First-principles data

When C2H6 adsorbed on Si0.5Ge0.5(100)-(2×1), with one H on each dimer atom (coverage 0.82 per nm², intact) is calculated with ωB97M-V//r2SCAN+rVV10 (remark: not checked against measurements; one random arrangement of the alloy), the adsorption energy (negative if bound) is -0.25 eV.

When SiMe2Cl2 adsorbed on bare Ge(100), with buckled dimers (p(2×2)) (molecular adsorbate, areal density 0.78 nm⁻²) is calculated with ωB97M-V//r2SCAN+rVV10 (remark: the same calculation in r2SCAN+rVV10 missed its lab check; at best metastable, as a reacted form is lower in r2SCAN+rVV10), the adsorption energy (negative if bound) is -0.68 eV.